{"formula": "amorphous 2:1:2 indium-gallium-zinc oxide", "case": "Ga atom (bonded to 4 O; 3.36 Å from the defect) at interstitial H (charge -1; as H on metal; nearest metals Zn at 1.5 Å, Zn at 1.9 Å, Zn at 2.3 Å, In at 2.7 Å and Zn at 3.3 Å)", "xc": "LAK on r2SCAN geometries", "remark": "such values missed their lab check; a learned potential made the glass; usually not the lowest form at this charge; includes a lasting rearrangement of the glass; the sign means little, as η is near 1", "quadrupole coupling C_Q of ⁷¹Ga [MHz]": -8.6}
{"formula": "polar orthorhombic (Pca21) Hf0.5Zr0.5O2 with Al on 6.25% of the cation sites and W on 3.12% of the cation sites", "case": "stress-free, one quasi-random Zr15Hf14Al2WO64 cell, single domain, axis 1 the long one and 3 along the polarization as counted from fluorite", "xc": "HSE06", "remark": "not checked against measurements; uncertain, as one strain is very soft", "piezoelectric constant d33 [pm/V]": -3.5, "piezoelectric constant d31 [pm/V]": -12.7, "piezoelectric constant d32 [pm/V]": -0.7, "piezoelectric constant d15 [pm/V]": -13.9, "piezoelectric constant d24 [pm/V]": 7.5}
{"formula": "β-Si3N4", "sg": "P63/m", "case": "Ti on Si's site next to interstitial H, charge 0, spin 1/2, about Cs symmetry, nucleus: Ti with 5 N at 1.91 to 2.54 Å and 1 H at 2.32 Å, part of the defect and with the most spin", "xc": "PBEsol on HSE06 geometries", "remark": "transition-metal guests' couplings missed their lab check; the orbital term is left out, and may be large", "axial ⁴⁷Ti hyperfine coupling b (A∥ = a + 2b) [MHz]": 11.1}
{"formula": "TiO2 (anatase, (101) surface, no adsorbates)", "case": "ordered monolayer of the amine C18H39N (R-NH2 → RNH2*, R = octadecyl)", "xc": "rev-vdW-DF2", "remark": "not checked against measurements; a small difference, which magnifies errors", "reaction energy per added molecule (on going from 2.58 to 3.45 per nm², negative if favourable) [eV]": -2.5, "reaction energy per added molecule (on going from 3.45 to 5.17 per nm², negative if favourable) [eV]": -2.3}
{"formula": "electron-attachment-induced PF3 loss from gas-phase IrCl(PF3) giving IrCl⁻", "xc": "PBE0-D3(BJ)//ωB97X-D3(BJ)", "remark": "not checked against measurements; a ground state's spin is unsure", "thermochemical threshold energy at 0 K [eV]": 0.71}
{"formula": "gaseous Mo(EtCp)(CO)⁻", "case": "triplet, anion of: carbonyl(ethylcyclopentadienyl)molybdenum", "xc": "ωB97X-D3(BJ)", "remark": "a ground state's spin is unsure", "shortest Mo-C distance (center to ligand) [Å]": 1.896, "longest Mo-C distance (center to ligand) [Å]": 2.408, "C-Mo-EtCp angle [degrees]": 125}
{"formula": "Al5W", "sg": "P6322, no. 182", "case": "migration of a lattice Al atom into a neighboring V_Al site, 2b → 2d atomic jump on the aluminum sublattice, length 2.81 Å, vector (0.33, 0.67, 0) in units of the cell vectors", "xc": "RPBE", "remark": "not checked against measurements", "energy barrier [eV]": 0.34, "energy barrier of the reverse jump [eV]": 0.51}
{"formula": "w-ZnO:Be with Be at 16.7% of cation sites", "case": "zero stress, one Zn40Be8O48 special quasirandom structure (SQS), single-domain", "xc": "r2SCAN+rVV10", "remark": "this method missed its lab check", "piezoelectric constant d33 [pm/V]": 9.5, "piezoelectric constant d31 [pm/V]": -4.8, "piezoelectric constant d15 [pm/V]": -10.4, "piezoelectric constant d33,f of a clamped film (along c) [pm/V]": 4.95}
{"formula": "low-density amorphous InGaZnO4 (4.75 g/cm³)", "case": "Ga atom (neighbours O at 1.80, 1.82, 1.86 and 1.88 Å; nearest metal Ga at 2.75 Å; 4.09 Å from the defect) at interstitial H (charge 0; as H on metal; nearest metals Zn at 1.6 Å, Ga at 3.5 Å, Ga at 4.1 Å, Ga at 4.2 Å and In at 4.4 Å)", "xc": "LAK on r2SCAN geometries", "remark": "a learned potential made the glass; the isotropic part lacks core polarization; this form is never the stable one in HSE06", "isotropic ⁶⁹Ga hyperfine coupling [MHz]": -13.8, "principal ⁶⁹Ga hyperfine value (smallest in size) [MHz]": -6.1, "principal ⁶⁹Ga hyperfine value (middle in size) [MHz]": -17.2, "principal ⁶⁹Ga hyperfine value (largest in size) [MHz]": -18.1}
{"formula": "amorphous In-Ga-Zn oxide (In:Ga:Zn = 2:3:1)", "case": "Ga atom (bonded to 5 O; 3.97 Å from the defect) at an O vacancy holding two H (charge 0; as two H on metals; the missing O was bonded to 1 In and 2 Ga; nearest metals Ga at 1.8 Å, In at 2.1 Å, Ga at 2.5 Å, Zn at 3.3 Å and Ga at 3.4 Å)", "xc": "r2SCAN", "remark": "not checked against measurements; a learned potential made the glass; with the core hole its sign may differ", "initial-state Ga 1s binding-energy shift (relative to its element's mean in the defect-free film) [eV]": -0.36, "initial-state Ga 1s binding-energy shift (relative to the same atom without the defect) [eV]": -0.04}
{"formula": "amorphous Ga-Zn-O with Ga:Zn = 1:2", "case": "O atom (bonded to 1 Ga and 3 Zn at 1.93 to 2.15 Å), pristine structure from quench run 2", "xc": "r2SCAN", "remark": "such values missed their lab check; a learned potential made the glass", "quadrupole coupling C_Q of ¹⁷O [MHz]": 1.48, "field-gradient asymmetry η": 0.60}
{"formula": "wurtzite Al0.83Sc0.17N with Y on 12.5% of the cation sites", "case": "stress-free, one quasi-random Al34Sc8Y6N48 cell, lowest unconstrained path found for polarization reversal in 48 formula units", "xc": "LDA", "remark": "not checked against measurements", "switching barrier [meV per formula unit]": 43.8}